Task: estimate the GGA-PBEsol result for a Sc-for-Nb substitution (Sc_Nb) in A15 Nb3In (1-in-24 replacement).
Answer: average DOS within approximately ±0.4 eV of the Fermi level 1.204 states/eV per atom

Q: What does r²SCAN give for a neutral Ag vacancy (Vac_Ag) (2-fold site) in Ag3VF8 (C222, No. 21) (periodic cell with 36 atoms)?
A: The average DOS within approximately ±0.4 eV of the Fermi level is 0.353 states/eV per atom, the spin polarization near the Fermi level is -51.09 %, the total spin magnetic moment of the cell is 1 Bohr magnetons and the largest single-site spin moment (m_max) is 0.180 Bohr magnetons.

Task: estimate the HISS result for an Ag-for-Cu substitution (Ag_Cu) (site 2 of 3) in TiCu3Zn4 (P4/mmm, No. 123) (1-in-12 replacement) (remark: doubtful: the cells may be in different spin or electronic states, so their differences needn't come from the stated change).
Answer: average DOS within approximately ±0.4 eV of the Fermi level 0.363 states/eV per atom

Q: What does GGA-PBEsol give for HfTaPt2Si2 (Pmn2_1, No. 31)?
A: The average DOS within approximately ±0.4 eV of the Fermi level is 0.449 states/eV per atom and the ΔE_mix vs. Pnma HfPtSi and Pnma TaPtSi is 6.491 meV/atom.

Q: What does r²SCAN give for CaRuB (P4/nmm, No. 129)?
A: The average DOS within approximately ±0.4 eV of the Fermi level is 0.532 states/eV per atom, the arithmetic mean of the Voigt and Reuss shear moduli is 28.21 GPa, the VRH Young's modulus is 68.73 GPa, the elastic constant C13 is 5.48 GPa, the elastic constant C33 is 44.25 GPa and the elastic constant C44 is 9.90 GPa.

Q: What does N12 give for InGa4Bi (F-43m)?
A: The average DOS within approximately ±0.4 eV of the Fermi level is 0.467 states/eV per atom.

Q: What does HSE06 give for HfNi4Al3 (R-3m, No. 166)?
A: The average DOS within approximately ±0.4 eV of the Fermi level is 0.377 states/eV per atom.

Task: estimate the AM05 result for ZrS (P4/nmm, No. 129).
Answer: average DOS within approximately ±0.4 eV of the Fermi level 0.629 states/eV per atom

Q: What does GGA-PBEsol give for an As-for-Sb substitution (As_Sb) (site 2 of 3) in Y6Sb5Se (C2/m, No. 12) (1-in-15 replacement)?
A: The average DOS within approximately ±0.4 eV of the Fermi level is 0.230 states/eV per atom.

Q: What does GGA-PBEsol give for a neutral V vacancy (site 2 of 4) in V15Al (Pm-3m) (32-atom cell)?
A: The average DOS within approximately ±0.4 eV of the Fermi level is 1.338 states/eV per atom.

Task: estimate the r2SCAN+SOC result for a La-for-Ba substitution (La_Ba) (16-fold site) in Ba5Al6 (P-6m2, No. 187) (1-in-15 replacement).
Answer: average DOS within approximately ±0.4 eV of the Fermi level 0.632 states/eV per atom

Q: What does LDA give for an Al-for-Sn substitution (Al_Sn) in Ti2ZnSn (P4/mmm, No. 123) (1-in-8 replacement)?
A: The average DOS within approximately ±0.4 eV of the Fermi level is 0.838 states/eV per atom.